SrAlSiH [P-3m1, No. 164]; r2SCAN+D3; total magnetic moment per atom 0.00 μB/atom
KNaLi₁₂S₇ [I4mm, No. 107]; the Bethe-Salpeter equation (on r2SCAN's bands); exciton singlet–triplet splitting 75.3 meV; BSE-calculated electron–hole binding energy of the lowest-lying spin-singlet exciton 0.355 eV; splitting between the lowest singlet and the first non-dark singlet 0.000 meV
CaMnNiGe₂ [P4/nmm, No. 129]; r2SCAN; D_calc 5.66 g/cc; energy above the lowest-energy combination of other phases 5 meV/atom; crystal binding energy relative to isolated atoms 4.08 eV per atom; DOS at the Fermi level 0.41 per eV per atom
TiNb₃CuGe [C2, No. 5]; linear response in PBEsol; electron-phonon coupling strength 0.41
YCBr [C2/m]; PBE; mean atomic volume 24.1 Å³/atom
Li₃MgN [P-3m1, No. 164]; r2SCAN; enthalpy of formation -0.36 eV per atom
LiV₃Au₂H₄ [P4/mmm, No. 123]; r2SCAN; total magnetic moment per atom 0.00 μB/atom
SrMg₄Zn [Cmcm, No. 63]; r2SCAN; resistivity ρ at 300 K 10.4 micro-ohm cm
Y₃Au₃Bi₂Sb₂ [I2₁3, No. 199]; r2SCAN; D_calc 10.06 g/cc; energy above the lowest-energy combination of other phases 21 meV/atom; crystal binding energy relative to isolated atoms 4.07 eV per atom
Sm₃AuSnS₇ [P6₃, No. 173]; r2SCAN; enthalpy of formation -1.63 eV per atom
Sr4N2Te [C2/m]; r2SCAN; mean atomic volume 29.4 Å³/atom
CaIrSi2 [Cmcm]; r2SCAN; enthalpy of formation -0.80 eV per atom